DFT results

TaRhAu in Imm2 / DFT (r2SCAN) / average Bader volume of Ta: 12.9 Å3 / average Bader volume of Rh: 16.8 Å3 / average Bader volume of Au: 18.9 Å3
Te1 Zr2 in C2/m, #12 / DFT (r2SCAN) / average Bader volume of Zr: 20.1 Å3 / average Bader volume of Te: 29.8 Å3
La1 Pd2 Si1 in Cmcm, #63 / DFT (r2SCAN) / average Bader volume of La: 21.6 Å3 / average Bader volume of Pd: 20.9 Å3 / average Bader volume of Si: 14.6 Å3
L10 TiIr / DFT (r2SCAN) / average Bader volume of Ti: 8.9 Å3 / average Bader volume of Ir: 20.8 Å3